- reaction MoO2Cl2* + Si* → MoO2Cl* + SiCl* on Si-terminated Mo3Si(110) precovered with 11.8 O per nm², slab area 1.35 × 10⁻¹⁴ cm² per cell: optB88-vdW//rev-vdW-DF2 (remark: this method puts whole depositions too far uphill; the surface itself rearranges; the layer rearranges into a higher form than its reference, and a lower one may exist; it may split as it lands; an adsorbed state may be short-lived; the layer has a lower arrangement that the search missed) reaction energy (each species adsorbed separately) -0.87 eV